TaMn2In [P4/mmm], no spin | RPA@PBEsol (remark: doubtful: it includes the strain energy of another functional's geometry) | energy relative to the ferromagnetic start: 126.8 meV per Mn atom
Sc5MnPd4 [P4/mmm], no spin | GGA-PBEsol (remark: doubtful) | energy relative to the ferromagnetic start: 71.88 meV per Mn atom
BaMn2PSb [No. 107], opposite spins on successive (001) layers | r²SCAN (remark: doubtful: it includes the strain energy of another functional's geometry) | energy relative to the ferromagnetic start: 14.91 meV per Mn atom
Mn3Pd7 [No. 12], opposite spins on successive (010) layers | BEEF-vdW (remark: doubtful: it includes the strain energy of another functional's geometry) | energy relative to the ferromagnetic start: -47.94 meV per Mn atom
BaLa2MnS5 [No. 140], opposite spins on successive (101) layers | HSE (remark: doubtful: it includes the strain energy of another functional's geometry) | energy relative to the ferromagnetic start: -14.08 meV per Mn atom
MnPd8 [No. 139], NSP calculation | HSE12s (remark: doubtful: it includes the strain energy of another functional's geometry) | energy relative to the ferromagnetic start: 5439 meV per Mn atom
PbMn2F6 [No. 162], NSP calculation | SCAN+rVV10 | energy relative to the ferromagnetic start: 2998 meV per Mn atom
Hf4ZrMn5 [No. 123], NSP calculation | WC (remark: doubtful: it includes the strain energy of another functional's geometry) | energy relative to the ferromagnetic start: 10.32 meV per Mn atom
La2Mn2Al2C [No. 12], opposite spins on successive (010) layers | r²SCAN (remark: doubtful: it includes the strain energy of another functional's geometry) | energy relative to the ferromagnetic start: -29.57 meV per Mn atom
K2AgMnBr6 [No. 12], NSP calculation | LDA (remark: doubtful: it includes the strain energy of another functional's geometry) | energy relative to the ferromagnetic start: 1435 meV per Mn atom
MnAuZn6 [No. 123], NSP calculation | vdW-DF-cx (remark: doubtful: it includes the strain energy of another functional's geometry) | energy relative to the ferromagnetic start: 633.0 meV per Mn atom
ZnMn2SnO6 [R3], spins alternating (0001) planes | r2SCAN+rVV10 (remark: doubtful: it includes the strain energy of another functional's geometry) | energy relative to the ferromagnetic start: 22.35 meV per Mn atom
LaMn2Si2C [No. 123], opposite spins on successive (001) layers | r²SCAN (remark: doubtful: it includes the strain energy of another functional's geometry) | energy relative to the ferromagnetic start: -14.20 meV per Mn atom
Ca3Mn2N4 [No. 12], NSP calculation | vdW-DF-cx (remark: doubtful: it includes the strain energy of another functional's geometry) | energy relative to the ferromagnetic start: -3.07 meV per Mn atom
CaMn2P2 [No. 139], opposite spins on successive (100) layers | SOGGA11 (remark: doubtful: it includes the strain energy of another functional's geometry) | energy relative to the ferromagnetic start: 53.29 meV per Mn atom
MnSnS4 [No. 10], opposite spins on successive (010) layers | BEEF-vdW (remark: doubtful: it includes the strain energy of another functional's geometry) | energy relative to the ferromagnetic start: 39.61 meV per Mn atom
Mn3NP [No. 63], NSP calculation | OFR2 (remark: doubtful: it includes the strain energy of another functional's geometry) | energy relative to the ferromagnetic start: 216.9 meV per Mn atom
Ba3Mn2S6 [I4/mmm], spins alternating (110) planes | BEEF-vdW (remark: doubtful: it includes the strain energy of another functional's geometry) | energy relative to the ferromagnetic start: 190.5 meV per Mn atom
hexagonal dirubidium hexafluoromanganate, NSP calculation | r2SCAN+rVV10 (remark: doubtful: it includes the strain energy of another functional's geometry) | energy relative to the ferromagnetic start: 3048 meV per Mn atom
Mn5B6 [Cmmm], no spin | r2SCAN+rVV10 (remark: doubtful: it includes the strain energy of another functional's geometry) | energy relative to the ferromagnetic start: 532.7 meV per Mn atom
MnGe4S5 [No. 79], opposite spins on successive (101) layers | r²SCAN (remark: doubtful: it includes the strain energy of another functional's geometry) | energy relative to the ferromagnetic start: -11.53 meV per Mn atom
MnNb2S4Se2 [No. 156], opposite spins on successive (0001) layers | r2SCAN+rVV10 (remark: doubtful: it includes the strain energy of another functional's geometry) | energy relative to the ferromagnetic start: -73.43 meV per Mn atom
Y2ZnMnO6 [C2/m], no spin | LDA+U (remark: doubtful: it includes the strain energy of another functional's geometry) | energy relative to the ferromagnetic start: 2849 meV per Mn atom
Mn5Pt4Au [P4/mmm], spins alternating (100) planes | HSE (remark: doubtful: it includes the strain energy of another functional's geometry) | energy relative to the ferromagnetic start: -96.66 meV per Mn atom